DFT results

Formula	Symmetry	Case	Theory	Remark	Result
a-In–Ga–Zn–O with cation ratio In:Ga:Zn = 1:2:1	-	O atom (bonded to 1 In, 1 Ga and 1 Zn; 3.88 Å from the defect) at interstitial H (charge +1; as a hydroxyl; nearest metals Ga at 2.4 Å, In at 2.6 Å, In at 2.7 Å, In at 2.9 Å and In at 3.0 Å)	HSE06 on r²SCAN geometries	such values missed their lab check; a learned potential made the glass	electric quadrupole coupling constant C_Q of the O-17 nucleus 5.28 MHz
organosilicate glass (SiCOH) with one methyl group to three Si (modelled as Si30C10O55H30)	-	one H2O molecule, at one cell's bottleneck, centred 1.86 Å from the nearest atom of the undisturbed glass, closest contact H to O 1.91 Å, at the transition state	r²SCAN+rVV10	the glass is a bond-switching model	net AIM charge on the molecule -0.02 e; maximum bond length in the molecule 0.969 Å; largest atomic displacement u$_{max}$ (glass atoms only) 0.65 Å; energy cost of deforming the glass 0.14 eV
ordered Hf$_{0.5}$Zr$_{0.5}$O$_2$	Pc, monoclinic	interstitial nitrogen atom, defect with net charge +3 in the polar orthorhombic polymorph, (001) planes occupied alternately by hafnium and zirconium	r2SCAN meta-GGA	such values missed their lab check	O 1s XPS binding energy shift from the pristine host (initial-state approximation, one atom 3.3 Å away from the defect center) 0.41 eV; initial-state O 1s BE shift vs. pristine bulk (one atom at 3.4 Å from the defect center, lower-valued of 2 distinct environments there) 0.56 eV; initial-state ΔE$_B$(O 1s) w.r.t. perfect crystal (one atom at r = 3.4 Å from defect center, higher-valued of 2 site types at this r) 0.75 eV; O 1s XPS binding energy shift from the pristine host (initial-state approximation, one atom 3.7 Å away from the defect center) 0.71 eV; O 1s XPS binding energy shift from the pristine host (initial-state approximation, one atom 3.9 Å away from the defect center) 0.78 eV
a-In–Ga–Zn–O with cation ratio In:Ga:Zn = 4:1:1	-	O atom (bonded to 3 In and 1 Ga; 2.55 Å from the defect) at interstitial H (charge -1; as a hydroxyl; nearest metals Ga at 2.4 Å, In at 2.6 Å, In at 2.7 Å, In at 2.8 Å and In at 3.2 Å)	r2SCAN meta-GGA	such values missed their lab check; a learned potential made the glass; metals trap two of the electrons, and in HSE06 such forms are almost never as stable as charge +1; includes a lasting rearrangement of the glass	electric quadrupole coupling constant C_Q of the O-17 nucleus 2.42 MHz; quadrupolar asymmetry parameter η$_Q$ 0.18
amorphous In-Zn oxide (In:Zn = 1:1)	-	In atom (bonded to 5 O; 3.59 Å from the defect) at an O vacancy (charge +2; the missing O was bonded to 4 In; nearest metals In at 1.8 Å, In at 2.3 Å, In at 2.7 Å, In at 2.7 Å and In at 3.4 Å)	r2SCAN meta-GGA	such values missed their lab check, which had only other elements; a learned potential made the glass; the structure isn't a minimum in HSE06; includes a lasting rearrangement of the glass	¹¹⁵In NQCC (C_Q) 188 MHz; quadrupolar asymmetry parameter η$_Q$ 0.85
CH$_3$C(CH)O* fragmentation step giving CH$_3$CO* + CH* on an Ir(211) slab	-	-	rev-vdW-DF2	not checked against measurements	Δ$_r$E for separately adsorbed species -0.50 eV
isolated neutral Sr–Mo atom pair	-	lowest-energy state found, with respect to the isolated atoms	scalar-relativistic PBE0	not checked against measurements	energy relative to the separated atoms at R = 1.4 Å 34.98 eV; energy relative to the separated atoms at R = 1.5 Å 22.48 eV; energy relative to the separated atoms at R = 1.6 Å 14.33 eV; energy relative to the separated atoms at R = 1.8 Å 5.860 eV; energy relative to the separated atoms at R = 2 Å 2.842 eV; energy relative to the separated atoms at R = 2.2 Å 1.521 eV
shorted SrMoO$_3$(001)/KNbO$_3$(001)/SrMoO$_3$(001) MFM stack (tetragonal P4mm ferroelectric, MoO$_2$ electrode termination)	-	17 cation planes thick, ending in KO, cubic perovskite SrMoO3 strained to fit the film, abrupt single-domain model, at the interface that the polarization points away from	r²SCAN+rVV10	not checked against measurements	area-normalised count of contacts from film potassium to electrode molybdenum 25.4 per nm²; minimum d(K–Mo) across the interface (film K, electrode Mo) 3.43 Å; ⟨d⟩ of K(film)–Mo(electrode) contacts 3.43 Å; area-normalised count of contacts from film potassium to electrode strontium 6.3 per nm²; minimum d(K–Sr) across the interface (film K, electrode Sr) 3.90 Å; ⟨d⟩ of K(film)–Sr(electrode) contacts 3.90 Å
product complex of the gas-phase silylation Cu(acac)2 + Si2H6 → Cu(SiH3)(acac) + SiH3OC(CH3)(CHC(CH3)(O))	-	doublet; acac: acetylacetonate	ωB97X-D3(BJ)	-	d(Si–O) for the bond formed by the reaction 1.70 Å; Si–O Mayer BO (bond made in the reaction) 1.01
the gas-phase reaction [CuF]2 → 2 CuF	-	-	a collision-limit estimate on CCSD(T)//PBE0-D3(BJ)	not checked against measurements; a large T1 diagnostic	log10(k∞,max/s⁻¹) at 200 °C -5.6; log10(k∞,max/s⁻¹) at 300 °C -1.8; log10(k∞,max/s⁻¹) at 400 °C 0.8
amorphous Al2O3 with 7.2 OH per nm²	-	Mo(CO)6 adsorbed on a full inhibitor layer of acetic acid (bound by AcOH + OH* → C2H3O2* + H2O; 5.4 per nm²), less one molecule per cell,, 1.11 nm² cell, gas at 10 Pa	transition-state theory on rev-vdW-DF2//r²SCAN+rVV10	not checked against measurements; one patch of a glass that a learned potential made; the reference layer relaxed to a lower form; the slab has a lower form; with estimated vibrations	log₁₀ of the equilibrium fractional surface coverage of the undissociated molecule at 250 °C, reactions excluded -8.0
Si	-	tin–silicon defect pair ($\mathrm{Sn_{Si}}$–$\mathrm{Si_{i}}$), charge +1, spin 1/2, about Cs symmetry, nucleus: Si with 6 Si at 2.43 to 2.77 Å and 1 Sn at 2.68 Å, part of the defect and with the most spin	HSE06 hybrid DFT	this charge is never the stable one; the isotropic part lacks core polarization	Si-29 contact hyperfine constant -74.3 MHz; axial spin-dipolar term b of the ²⁹Si A-tensor (A∥ = a$_{iso}$ + 2b) -29.1 MHz
LiNbO$_3$	R3c, rhombohedral	LiNbO$_3$-type crystal, [0$\bar{1}$11] shear loading on (01$\bar{1}$2), cell otherwise free to relax	r2SCAN meta-GGA	-	energy increase ΔE relative to the unsheared crystal at 16.6% shear strain 67.9 meV per atom; energy increase ΔE relative to the unsheared crystal at 17.5% shear strain 73.9 meV per atom; energy increase ΔE relative to the unsheared crystal at 17.9% shear strain 77.0 meV per atom; energy increase ΔE relative to the unsheared crystal at 18.4% shear strain 79.9 meV per atom; energy increase ΔE relative to the unsheared crystal at 19.2% shear strain 85.2 meV per atom; energy increase ΔE relative to the unsheared crystal at 21% shear strain 93.4 meV per atom
gas-phase dissociation AlMe2(StBu)⁻ → AlMe(StBu) + CH3⁻	-	-	ωB97M-V//ωB97X-D3(BJ)	not checked against measurements	dissociation energy at 0 K 3.59 eV
five-coordinate site of α-AlF$_3$(01$\bar{1}$2)	-	reaction Al(en)* + 3 F* → Al vacancy + AlF3(en)(g) (en = ethylenediamine) at a top Al atom (originally bonded to 5 F), in-plane supercell area: 1.92 nm2	ωB97M-V//r²SCAN+rVV10	not checked against measurements	energy change on desorption of the etch product 6.64 eV
amorphous HfO$_2$ with 6.7 OH per 100 Å² of surface	-	reaction O-[C5H13O2Si]* + Hf(NMe2)4 → O-Hf(NMe2)3* + [C5H13O2Si]NMe2* (Hf(NMe2)4 = tetrakis(dimethylamido)hafnium) at a full inhibitor layer of trimethoxy(propyl)silane (bound by Si(nPr)(OMe)3 + H* → SiC5H13O2* + CH4O; 2.5 per nm²), less one molecule per cell,, 1.19 nm² supercell, gas pressure 10 Pa	transition-state theory on HSE06-D3(BJ)//r²SCAN+rVV10	not checked against measurements; a by-product's leaving isn't counted; from a constrained structure, not a true saddle; one patch of a glass that a learned potential made; other bonds change too; the product can fall back, so it assumes a further step that takes 1 s; the true top may be higher; with estimated vibrations	log₁₀ of the net reaction rate per surface site (s⁻¹) at 150 °C, side reactions ignored -19.6; log₁₀ of the net reaction rate per surface site (s⁻¹) at 250 °C, side reactions ignored -19.8; log₁₀ of the net reaction rate per surface site (s⁻¹) at 350 °C, side reactions ignored -20.0
TaN	P-6m2	WC-type structure, under a constant hydrostatic pressure of 8 GPa, in tension along [0001], other stresses relaxed, stress and strain counted from the hydrostatic state	DFT (PBEsol)	past the first instability in r2SCAN	true tensile stress σ at ε = 32.5% 128.4 GPa; true tensile stress σ at ε = 35% 126.9 GPa; true tensile stress σ at ε = 37.5% 123.8 GPa
CoSi$_2$(111) (bare, Si-Co-Si termination)	-	Al atom (bonded to 3 C, and to Si and Co of the surface) of intact adsorbed AlMe3, surface coverage 0.91 nm⁻²	r²SCAN ΔSCF on r²SCAN+rVV10 geometries	not checked against measurements; at best metastable, as a reacted form is lower	core-level Al 2p3/2 binding-energy shift (relative to Al bonded to 3 C in gaseous AlMe3, after adding the adsorbate-free surface's work function) -1.54 eV; initial-state part of the Al 2p3/2 shift (relative to Al bonded to 3 C in gaseous AlMe3, after adding the adsorbate-free surface's work function) 1.16 eV; final-state (screening) part of the Al 2p3/2 shift (relative to Al bonded to 3 C in gaseous AlMe3, after adding the adsorbate-free surface's work function) -2.70 eV
wurtzite AlN co-doped with Sr (8.33% of cation sites) and Hf (8.33% of cation sites)	-	zero pressure, one Al$_{40}$Sr$_4$Hf$_4$N$_{48}$ SQS	r²SCAN+rVV10	-	stiffened longitudinal acoustic velocity along c 8.62 km/s
parallel-stacked bilayer WSe$_2$ in AbA BcB registry	-	biaxial strain of -2%, stacking sequence read from the bottom up, capital letters denote anions	r²SCAN+rVV10	not checked against measurements	vacuum-aligned VBM at K (upper-side vacuum) -5.265 eV; VBM weight on layer 1 from the bottom 0.00 %; VBM weight on layer 2 from the bottom 100 %; E$_C$ − E$_{vac}$,top at 0.55 of the Γ→K path -3.726 eV; contribution of layer 1 from the bottom to the conduction band minimum 57 %; contribution of layer 2 from the bottom to the conduction band minimum 43 %
non-crystalline Ga$_2$O$_3$	-	Ga atom (neighbours O at 1.91, 1.91, 1.93 and 2.00 Å; nearest metal Ga at 2.92 Å; 1.89 Å from the defect) with the most spin in its sphere at an O vacancy (charge +1; the missing O was bonded to 3 Ga; nearest metals Ga at 1.7 Å, Ga at 1.9 Å, Ga at 2.4 Å, Ga at 3.3 Å and Ga at 3.6 Å)	HSE06 on r²SCAN geometries	a learned potential made the glass; this form is never the stable one in HSE06	s-projected atomic spin population (PAW sphere) 0.058 electrons; p-orbital spin population in the atom's PAW sphere 0.054 electrons; d contribution to the atomic spin moment inside the PAW sphere 0.011 electrons
H atom loss from gaseous GeH$_2$(PH$_3$) to form GeH(PH$_3$)	-	-	r²SCAN-D4//ωB97X-D3(BJ)	not checked against measurements	0 K bond dissociation energy 2.82 eV
gas-phase dissociation Sb(iPr)Cl2⁻ → SbCl2⁻ + iPr	-	-	ωB97M-V//ωB97X-D3(BJ)	not checked against measurements; a ground state's spin is unsure	dissociation energy at 0 K 1.98 eV
gas-phase reaction Si(CH3)3(N(CH3)2) → SiH(CH3)3 + CH3NCH2	-	-	ωB97M-V//PBE0-D3(BJ)	not checked against measurements	ΔH$_{rxn}$ at 298 K 149.8 kJ/mol